trigonal lithium scandium oxide (LiSc2O3) [P-3m1] by GGA-PBEsol => calculated band gap 0.00 eV
rock-salt thallium iodide by G0W0 with spin-orbit coupling => calculated band gap 2.86 eV [measured: TlI (Cmcm): band gap 2.79 eV]
monoclinic sodium magnesium tin telluride (Na2MgSnTe4) [Pc] by r2SCAN+rVV10 => calculated band gap 1.16 eV
cubic Sn3MgSbTe3 [Pm-3m] by r²SCAN => calculated band gap 0.00 eV
rhombohedral In3AsSe2S [R3m] by HSE06+D3 => calculated band gap 1.07 eV
monoclinic BaBr2Cl [C2/m] by HSE => calculated band gap 3.19 eV
trigonal bismuth chloride (BiCl3) [P-31c] by HSE => calculated band gap 3.04 eV
tetragonal sodium iridium lead hydride (NaIrPbH6) [P4/nmm] by r²SCAN => calculated band gap 1.77 eV